With r²SCAN, we obtain for orthorhombic MnN4Nb2Sr (space group #63) a magnetic moment of 0.00 μB/atom.
With r²SCAN, we obtain for orthorhombic Ni5Rh2Zn (space group #69) a magnetic moment of 0.62 μB/atom.
With r²SCAN+rVV10, we obtain for monoclinic Cr2Rb3ScSe6 (space group #12) a magnetic moment of 0.50 μB/atom.
With r²SCAN, we obtain for tetragonal Ca5GaZn2 (space group #140) a magnetic moment of 0.04 μB/atom.